Calculated properties

Ca27Mn4SnO32 (Cmmm, orthorhombic), V_Mn^0 / r2SCAN+U / vacancy-induced change in total magnetic moment 5 μB
Li3Au2Ge2 (R-3m, rhombohedral) / r2SCAN / K0 60 GPa
Mg3CdTe4 (I-42m), (110) surface, atoms: as cut, against: water / band alignment (HSE06, as a correction to r2SCAN+rVV10) / HSE06 driving force for photocatalytic H₂ evolution at pH 7 1.60 eV / E(O₂/H₂O) − EV (HSE06, pH 7) 0.17 eV / limiting margin by which the HSE06 band edges straddle the water redox potentials at pH 7 0.17 eV
La4Ni3O9 (Cmc2_1, orthorhombic) / r2SCAN+U / volume 13.5 Å^3/atom
HfCdB (R-3m) / r2SCAN / volume 15.7 Å^3/atom
ZnGa5ZrN7 (P21), (100) surface / r2SCAN / surface formation energy 1.75 J m-2
Mg2CuZn3(10-10) surface (P6_3/mmc, hexagonal) / r2SCAN / surface formation energy 1.16 J m-2
BaFe8CoSi4 (I4/mcm, tetragonal) / r2SCAN / shear modulus μ 64 GPa / Young's modulus of elasticity 156 GPa